When a substitutional Pb impurity at the Ag site in L12 Ag3In (1 in every 24 substituted) is calculated with PBE, the DOS near EF (about ±0.4 eV) is 0.306 states/eV per atom. We ran PBE on Co3NiSi8 [Pm-3m, #221] and found that its DOS near EF (about ±0.4 eV) is 0.301 states/eV per atom, its G_VRH is 71.84 GPa and its isotropic Young's modulus in the Voigt–Reuss–Hill (VRH) scheme is 189.4 GPa. We ran PBE+rVV10L on a neutral Ta vacancy in TiTaNbC3 [P3m1] (24-atom cell) and found that its DOS near EF (about ±0.4 eV) is 0.285 states/eV per atom. We ran r2SCAN on a neutral Sn vacancy in LiLaSnP2 [Pmmm, #47] (supercell size: 30 atoms) and found that its DOS near EF (about ±0.4 eV) is 0.291 states/eV per atom. We ran PBE on a substitutional As impurity at the Ge site in WSiGe [Pmmn, #59] (1 in every 8 substituted) and found that its DOS near EF (about ±0.4 eV) is 0.242 states/eV per atom. When a substitutional As impurity at the Si site (next to 4 Pt, 3 Si and 3 Zr) in ZrPtSi2 [Pmn21, #31] (25% As doping) is calculated with LDA, the DOS near EF (about ±0.4 eV) is 0.489 states/eV per atom. When a neutral Nb-on-Ta antisite (site 2 of 2) in TaNbN2 [Pmm2] (24-atom cell) is calculated with LDA (VWN), the DOS near EF (about ±0.4 eV) is 0.104 states/eV per atom. We ran PBE on P substituting for N in Ti2CN [R-3m] (25% P) and found that its DOS near EF (about ±0.4 eV) is 0.351 states/eV per atom. We ran r2SCAN+SOC on a substitutional Ga impurity at the Ge site in Co3NiGeSi3 [R3, #146] (1 in every 4 substituted) and found that its DOS near EF (about ±0.4 eV) is 0.311 states/eV per atom. When a substitutional Zr impurity at the Hf site (site 1 of 2) in Hf3VN4 [R-3m, #166] (16.7% Zr doping) is calculated with LDA, the DOS near EF (about ±0.4 eV) is 0.456 states/eV per atom. We ran WC on cubic Laves phase YIr2 (remark: doubtful: the average over energy may be far from the value at the Fermi level itself, and can even change the other way) and found that its DOS near EF (about ±0.4 eV) is 0.755 states/eV per atom. We ran LDA on Ta3W2Cr3N4 [P4mm] and found that its DOS near EF (about ±0.4 eV) is 0.392 states/eV per atom.